Calculated properties

Q: What does r²SCAN give for Co2MnSn in Fm-3m?
A: The average linear thermal expansion coefficient at 1000 K is 13.3 ppm/K and the average linear thermal expansion coefficient at 1300 K is 13.8 ppm/K.

Q: What does r²SCAN give for cubic Cu7LaO12 in Im-3?
A: The average linear thermal expansion coefficient at 1000 K is 10.3 ppm/K and the average linear thermal expansion coefficient at 1300 K is 10.4 ppm/K.

Q: What does r²SCAN give for orthorhombic V3B4 in Immm?
A: The average linear thermal expansion coefficient at 100 K is 1.2 ppm/K, the average linear thermal expansion coefficient at 200 K is 3.7 ppm/K, the average linear thermal expansion coefficient at 300 K is 5.4 ppm/K, the average linear thermal expansion coefficient at 400 K is 6.4 ppm/K, the average linear thermal expansion coefficient at 500 K is 7.0 ppm/K and the average linear thermal expansion coefficient at 700 K is 7.6 ppm/K.

Q: What does r²SCAN give for hexagonal NbSi2?
A: The average linear thermal expansion coefficient at 100 K is 2.9 ppm/K, the average linear thermal expansion coefficient at 200 K is 6.2 ppm/K, the average linear thermal expansion coefficient at 300 K is 7.4 ppm/K, the average linear thermal expansion coefficient at 400 K is 7.9 ppm/K, the average linear thermal expansion coefficient at 500 K is 8.1 ppm/K and the average linear thermal expansion coefficient at 700 K is 8.3 ppm/K.
As measured, it has a linear thermal expansion coefficient of 8.4 10⁻⁶/K (298 K).

Q: What does r²SCAN give for HfAl4C4 in P-3m1?
A: The average linear thermal expansion coefficient at 100 K is 2.0 ppm/K, the average linear thermal expansion coefficient at 200 K is 4.3 ppm/K, the average linear thermal expansion coefficient at 300 K is 5.8 ppm/K, the average linear thermal expansion coefficient at 400 K is 6.7 ppm/K, the average linear thermal expansion coefficient at 500 K is 7.3 ppm/K and the average linear thermal expansion coefficient at 700 K is 7.8 ppm/K.

Task: estimate the r²SCAN result for W in Pm-3n.
Answer: average linear thermal expansion coefficient at 1000 K 4.5 ppm/K and average linear thermal expansion coefficient at 1300 K 4.5 ppm/K

Task: estimate the r²SCAN result for rhombohedral NbTa3Li4O12 in R3.
Answer: average linear thermal expansion coefficient at 200 K 9.1 ppm/K, average linear thermal expansion coefficient at 300 K 11.6 ppm/K, average linear thermal expansion coefficient at 400 K 12.7 ppm/K, average linear thermal expansion coefficient at 500 K 13.3 ppm/K, average linear thermal expansion coefficient at 700 K 13.9 ppm/K and average linear thermal expansion coefficient at 1000 K 14.2 ppm/K

Q: What does r²SCAN give for rock-salt CaS in Fm-3m?
A: The average linear thermal expansion coefficient at 1000 K is 14.3 ppm/K and the average linear thermal expansion coefficient at 1300 K is 14.3 ppm/K.